Computed values

calcite-type MgCO$_{3}$, Tm incorporated on the Mg sublattice; r2SCAN with HSE06 band edges; FWHM at room temperature of the luminescence from hole capture by a centre of charge 0: 1.18 eV